DFT results

According to transition-state theory on optB88-vdW//r2SCAN+rVV10 (no better than guessing on published processes), the initial uptake of (1-ethyl-1,4-cyclohexadiene)(ethylbenzene)ruthenium with no inhibitor on natively oxidised molybdenum (modelled by amorphous MoO₃ with 4.1 OH per square nanometre) against amorphous SiO₂ with 4.1 OH per square nanometre (P_prec = 10 Pa) (remark: r2SCAN+rVV10 missed its lab check on sticking probabilities; first steps on ideal surfaces, not a film's selectivity; one patch of a glass that a learned potential made; the limits are for a further step that takes 1 s or no time; the reference surface relaxed to a lower form; the slab has a lower form; this approach missed its lab check on selectivity; uptake on SiO2 is rough; uptake on oxidised Mo may be too high) has a lower limit of log10 of the uptake rate on oxidised Mo over that on SiO2 (250 °C) of 0.0, a lower limit of log10 of the uptake rate on oxidised Mo over that on SiO2 (350 °C) of 0.0, a upper limit of log10 of the uptake rate on oxidised Mo over that on SiO2 (250 °C) of 4.6 and a upper limit of log10 of the uptake rate on oxidised Mo over that on SiO2 (350 °C) of 5.8.